Q: What does detailed balance with unit sticking on r²SCAN+rVV10//rev-vdW-DF2 give for Al(acac)(CH3)2 adsorbed on Al-terminated θ-CuAl2(001) (acac: acetylacetonate) (remark: the same calculation in rev-vdW-DF2 missed its lab check on binding energies)?
A: The log10(k_des/s⁻¹) at 200 °C is -0.4, the log10(k_des/s⁻¹) at 300 °C is 3.2 and the log10(k_des/s⁻¹) at 400 °C is 5.7.

Q: What does detailed balance with unit sticking on optB88-vdW//rev-vdW-DF2 give for N2 adsorbed on the W(110) surface (remark: the same calculation in rev-vdW-DF2 missed its lab check on binding energies)?
A: The log10(k_des/s⁻¹) at 200 °C is 0.0, the log10(k_des/s⁻¹) at 300 °C is 2.8 and the log10(k_des/s⁻¹) at 400 °C is 4.8.

Task: estimate the detailed balance with unit sticking on optB88-vdW//rev-vdW-DF2 result for SiF4 adsorbed on the silicon-terminated (021) face of the C49 polymorph of TiSi2 (a axis shortest, b axis longest) (remark: the same calculation in rev-vdW-DF2 missed its lab check on binding energies).
Answer: log10(k_des/s⁻¹) at 200 °C 12.5, log10(k_des/s⁻¹) at 300 °C 12.8 and log10(k_des/s⁻¹) at 400 °C 13.0

Task: estimate the detailed balance with unit sticking on r²SCAN+rVV10//rev-vdW-DF2 result for CH3NCH2 adsorbed on the (110) facet of Al3Ta with Al as the terminating layer (remark: the same calculation in rev-vdW-DF2 missed its lab check on binding energies).
Answer: log10(k_des/s⁻¹) at 200 °C 1.0, log10(k_des/s⁻¹) at 300 °C 4.0 and log10(k_des/s⁻¹) at 400 °C 6.0

Task: estimate the detailed balance with unit sticking on rev-vdW-DF2 result for Ni(acac)2 adsorbed on Ni/Si-terminated NiSi(111) (acac: acetylacetonate) (remark: this method missed its lab check on binding energies; an adsorbed state has a lower form, perhaps behind a barrier).
Answer: log10(k_des/s⁻¹) at 200 °C -6.0, log10(k_des/s⁻¹) at 300 °C -1.5 and log10(k_des/s⁻¹) at 400 °C 1.7

Task: estimate the detailed balance with unit sticking on rev-vdW-DF2 result for AlCpCl2 adsorbed on Al/Co-terminated CoAl(110) (remark: this method missed its lab check on binding energies).
Answer: log10(k_des/s⁻¹) at 200 °C -14.8, log10(k_des/s⁻¹) at 300 °C -8.9 and log10(k_des/s⁻¹) at 400 °C -4.8

Q: What does detailed balance with unit sticking on r²SCAN+rVV10//rev-vdW-DF2 give for MoO2I adsorbed on Si-terminated hexagonal MoSi2(10-11) (remark: the same calculation in rev-vdW-DF2 missed its lab check on binding energies)?
A: The log10(k_des/s⁻¹) at 200 °C is -36.0, the log10(k_des/s⁻¹) at 300 °C is -26.3 and the log10(k_des/s⁻¹) at 400 °C is -19.6.

Q: What does detailed balance with unit sticking on r²SCAN+rVV10//rev-vdW-DF2 give for CH3 adsorbed on the (111) facet of CoSi2 with Si as the terminating layer (remark: the same calculation in rev-vdW-DF2 missed its lab check on binding energies)?
A: The log10(k_des/s⁻¹) at 200 °C is -7.2, the log10(k_des/s⁻¹) at 300 °C is -3.2 and the log10(k_des/s⁻¹) at 400 °C is -0.3.

Q: What does detailed balance with unit sticking on rev-vdW-DF2 give for H2O adsorbed on Si-terminated PtSi(011) (axes b < a < c) (remark: this method missed its lab check on binding energies)?
A: The log10(k_des/s⁻¹) at 200 °C is 10.4, the log10(k_des/s⁻¹) at 300 °C is 11.2 and the log10(k_des/s⁻¹) at 400 °C is 11.7.

Q: What does detailed balance with unit sticking on optB88-vdW//rev-vdW-DF2 give for the RhH(PF3)4 adsorbate on the Al/Rh-terminated RhAl(110) facet (remark: the same calculation in rev-vdW-DF2 missed its lab check on binding energies)?
A: The log10(k_des/s⁻¹) at 200 °C is 10.0, the log10(k_des/s⁻¹) at 300 °C is 11.2 and the log10(k_des/s⁻¹) at 400 °C is 12.1.

Task: estimate the detailed balance with unit sticking on optB88-vdW//rev-vdW-DF2 result for the NH3 adsorbate on the N/Ti-terminated TiN(100) facet (remark: the same calculation in rev-vdW-DF2 missed its lab check on binding energies).
Answer: log10(k_des/s⁻¹) at 200 °C 6.7, log10(k_des/s⁻¹) at 300 °C 8.1 and log10(k_des/s⁻¹) at 400 °C 9.1

Q: What does detailed balance with unit sticking on RPBE//rev-vdW-DF2 give for CH2CNH adsorbed on Si-terminated IrSi(011) (axes b < a < c) (remark: the same calculation in rev-vdW-DF2 missed its lab check on binding energies)?
A: The log10(k_des/s⁻¹) at 200 °C is 2.4, the log10(k_des/s⁻¹) at 300 °C is 5.3 and the log10(k_des/s⁻¹) at 400 °C is 7.2.

Q: What does detailed balance with unit sticking on optB88-vdW//rev-vdW-DF2 give for SiClI3 adsorbed on Si-terminated MnP-type RhSi(011) (axes b < a < c) (remark: the same calculation in rev-vdW-DF2 missed its lab check on binding energies; some starts fell apart, so it may be short-lived)?
A: The log10(k_des/s⁻¹) at 200 °C is 6.5, the log10(k_des/s⁻¹) at 300 °C is 8.2 and the log10(k_des/s⁻¹) at 400 °C is 9.4.

Q: What does detailed balance with unit sticking on optB88-vdW//rev-vdW-DF2 give for the TiI3 adsorbate on the Si termination of TiSi(210) (axis convention b < c < a) (remark: the same calculation in rev-vdW-DF2 missed its lab check on binding energies)?
A: The log10(k_des/s⁻¹) at 200 °C is -20.4, the log10(k_des/s⁻¹) at 300 °C is -13.7 and the log10(k_des/s⁻¹) at 400 °C is -9.0.

Task: estimate the detailed balance with unit sticking on r²SCAN+rVV10//rev-vdW-DF2 result for CO2 adsorbed on Ru(10-15) (remark: the same calculation in rev-vdW-DF2 missed its lab check on binding energies).
Answer: log10(k_des/s⁻¹) at 200 °C 0.7, log10(k_des/s⁻¹) at 300 °C 3.4 and log10(k_des/s⁻¹) at 400 °C 5.3

Task: estimate the detailed balance with unit sticking on rev-vdW-DF2 result for CHCNH2 adsorbed on the Co(0001) surface (remark: this method missed its lab check on binding energies).
Answer: log10(k_des/s⁻¹) at 200 °C -15.2, log10(k_des/s⁻¹) at 300 °C -9.5 and log10(k_des/s⁻¹) at 400 °C -5.5